Crystal	System	Functional	Average distance between the defect C atom and 2 neighboring O atoms [Å]
sapphire (Al$_2$O$_3$)	Zn-C pair ($\mathrm{Zn_{Al}}$–$\mathrm{C_{O}}$), C1 geometry, q = +1	HSE06 at r2SCAN's lattice	1.530